Computed values

Formula & Space group & Case & Theory & Result \\
\hline
Sr2Cu3O5 & No. 65 & Rb at the Sr position (Rb_Sr), 1/8 substitution & r2SCAN meta-GGA & substitution energy 4.05 eV \\
In5N2PAs2 & No. 44 & - & DFT (PBEsol) & mean atomic volume 21.7 Å^3/atom \\